{"compound": "zinc impurity at the Σ5 (310)[001] symmetric tilt boundary in fcc copper", "system": "areal solute density 1.24 atoms/nm²", "method": "GGA-PBEsol", "remark": "the same calculation in r2SCAN missed its lab check", "most negative segregation energy among the sites, from the most stable site in bulk Cu (negative = attractive) [eV]": -0.19}